Calculated properties

(100)-oriented ordered AcAs0.25P0.75 surface (Pm-3m, No. 221)
functional: r²SCAN+rVV10
E_surf: 0.75 J m⁻²